Calculated properties

| Crystal | System | Functional | Remark | Result |
|---|---|---|---|---|
| oxidation of the Si-Si bond in the silicon cluster model Si(SiH3)(OH)2-SiH3 by H2O2 in aqueous solution | multistep oxidation in 1 M etchant with 2 extra explicit solvent waters | ωB97M-V/SMD//B3LYP-D4 | this method missed its lab check | electronic energy of the reactant complex relative to the isolated reactants -37.6 kJ/mol; electronic energy of the first transition state (Si–O bond formation with 2 hydrogen transfers) with respect to the isolated reactants 23.5 kJ/mol; electronic energy of intermediate 1 (adduct) referenced to the infinitely separated reactants 21.5 kJ/mol; second-step (H transfer) transition-state electronic energy relative to the reactants at infinite separation 22.3 kJ/mol; electronic energy ΔE of intermediate 2 (adduct) referenced to the free reactants -6.7 kJ/mol; electronic energy of the third transition state relative to the separated reactants (Si-O forms, Si-Si breaks, O-O breaks and H transfer) 30.1 kJ/mol |
| GeH2(GeH3)-H + H2O2 + HF in water, oxidation at the Ge-H bond (cluster model of germanium) | +3 explicit H2O, [preassociated etchant] = 1 M, one-step oxidation | ωB97M-V/SMD//B3LYP-D4 | this method missed its lab check | electronic energy of the reactant complex relative to the isolated reactants -16.2 kJ/mol; E_el(product complex) − E_el(separated reactants) -397.0 kJ/mol |